DFT results

Q: What does PET-OMat-S (machine-learned potential) give for Ti5NbN6 [P-3m1, trigonal]?
A: The single-crystal elastic constant C44 is 171.0 GPa and the Poisson's ratio νH in the Hill approximation is 0.277.

Task: estimate the PBEsol result for the (010) surface plane of ordered In0.4Ga0.2Al0.4As [Cm, monoclinic] (8.3 Å thick).
Answer: computed bandgap energy 1.07 eV